Compound	System	Method	Quadrupole coupling constant C<sub>Q</sub>(²⁷Al) [MHz]	EFG asymmetry (V<sub>xx</sub> − V<sub>yy</sub>)/V<sub>zz</sub>	Voronoi spin population of the atom [electrons]	PAW-sphere s spin population of the atom [electrons]	p-orbital spin population in the atom's PAW sphere [electrons]	Atomic d spin population ρ<sub>d</sub> (PAW sphere) [electrons]
alpha-Al<sub>2</sub>O<sub>3</sub>	pair made of a Hf-on-Al substitution and a Cl-on-O substitution (Hf<sub>Al</sub>–Cl<sub>O</sub>), charge +1, spin 1/2, about C1 symmetry, nucleus: Al with 6 O at 1.84 to 2.00 Å, 3.48 Å from the atom with the most spin	hybrid DFT (HSE06)	-4.69	0.45	0.006	0.003	0.003	0.001